## indium gallium zinc oxide (InGaZnO4) (P2/m), substitutional Co on the Ga site, Ga and Zn ordered in rows, charge 0, spin 2, about Cs symmetry, nucleus: Co with 5 O at 1.87 to 2.16 Å, part of the defect and with the most spin
PBEsol on HSE06 geometries results
remark: transition-metal guests' couplings missed their lab check; the orbital term is left out, and may be large
isotropic ⁵⁹Co hyperfine coupling a: -117 MHz
axial ⁵⁹Co hyperfine coupling b (A∥ = a + 2b): 37.4 MHz

## beta-gallia, substitutional Co on the Ga site, charge +1, spin 1/2, on the Ga site with 6 O at a mean 2.00 Å, about Cs symmetry, nucleus: Co with 6 O at 1.84 to 1.95 Å, part of the defect and with the most spin
PBEsol on HSE06 geometries results
remark: transition-metal guests' couplings missed their lab check; the orbital term is left out, and may be large
isotropic ⁵⁹Co hyperfine coupling a: -99.9 MHz
axial ⁵⁹Co hyperfine coupling b (A∥ = a + 2b): -124 MHz